Q: What does r²SCAN+U give for MnMgAc$_{2}$O$_{6}$ in Fm$\bar{3}$m?
A: The EFG asymmetry (Ac) is 0.00, the main component V$_{zz}$ of the EFG tensor at O is 5.17 ×10²¹ V/m², the EFG asymmetry (O) is 0.00, the abs(C$_{Q}$) for O is 3.20 MHz and the highest nuclear quadrupole resonance frequency of oxygen is 0.960 MHz.

Task: estimate the r²SCAN result for SrMgZn2Ge2 in P-3m1.
Answer: per-atom electron population of the occupied Zn(3d) states 10, barycentre of the filled part of the Zn 3d band referenced to the Fermi energy -8.08 eV, per-atom electron population of the occupied Ge(4s) states 1.7, barycentre of the filled part of the Ge 4s band referenced to the Fermi energy -8.92 eV, per-atom electron population of the occupied Ge(4p) states 4.2 and barycentre of the filled part of the Ge 4p band referenced to the Fermi energy -2.83 eV